DFT results

compound & space group & case & lab value & functional & result \\
\hline
intermetallic SrIr2Ga2 & I4/mmm, tetragonal & - & - & r2SCAN meta-GGA & density 10.61 g/cm³; cohesive energy 4.99 eV/atom; states at Fermi level 0.182 per eV per atom \\
Sn2(BF4)F3 & P31m, trigonal & - & - & rev-vdW-DF2 & density 4.06 g/cm³ \\
barium strontium hydride (BaSrH3) & P3m1, trigonal & - & - & r2SCAN meta-GGA & largest atomic moment 0.04 μB; magnetisation 0.06 T; size of the spin polarisation at Fermi level 39 %; lead of parallel spins over the best other order 21.2 meV per magnetic atom \\
Sr6TlPb & Pmm2 & no spin & - & r2SCAN meta-GGA & density 4.74 g/cm³; states at Fermi level 0.962 per eV per atom \\
Na2PdCl4 (sodium tetrachloropalladate) & C2/m, monoclinic & - & - & DD-r²SCANH with spin-orbit coupling & excess of the least direct gap over the band gap by DD-r2SCANH 0.25 eV \\
bismuth zinc palladium oxide (Bi2ZnPdO6) & P2_1/c, monoclinic & - & - & HSE06 hybrid DFT & computed least direct gap 1.76 eV; computed band gap with spin-orbit coupling 1.72 eV \\
AcSnO2Br & I4mm, tetragonal & - & - & r2SCAN meta-GGA & volume 22.2 Å³/atom \\
TbPd2Ge2 & I4/mmm & - & - & r2SCAN meta-GGA & volume 18.2 Å³/atom \\
Y2WO6 & P212121 & - & - & r2SCAN meta-GGA & static dielectric constant 18.1 \\
orthorhombic BaCu2Se2 & - & - & - & r²SCAN+rVV10 & formation energy -1.06 eV/atom \\
Sb(TeO3)F & P2_1, monoclinic & - & - & r²SCAN+D4 & formation energy -1.52 eV/atom \\
thallium aluminum selenide (TlAlSe2) & I4/mcm, tetragonal & - & - & HSE06 hybrid DFT & computed least direct gap 1.11 eV \\
ordered Ba0.5Sr0.5O & R-3m, rhombohedral & - & - & HSE06+D3 & computed least direct gap 3.92 eV; density 5.81 g/cm³; energy above competing phases 21 meV/atom \\
yttrium aluminum germanide (YAlGe) & Cmcm, orthorhombic & - & - & r2SCAN meta-GGA & product of λ and the phonons' mean square energy in r2SCAN 138 meV²; logarithmic mean energy of the phonons that couple in r2SCAN 19.7 meV \\
K2AlF5 (potassium pentafluoroaluminate) & P4/mmm, tetragonal & - & K2AlF5 (K2AlF5-3, orthorhombic Pbcn): density 2.97 g/cm³ (single crystal, 293 K, X-ray density, single-crystal X-ray diffraction) & r²SCAN+rVV10 & density 2.66 g/cm³; energy above competing phases 22 meV/atom; cohesive energy 4.81 eV/atom \\
CaRh2B2 & Fddd & - & - & r2SCAN meta-GGA & resistivity at 300 K of a square wire 8 nm wide in r2SCAN 63.6 μΩ cm \\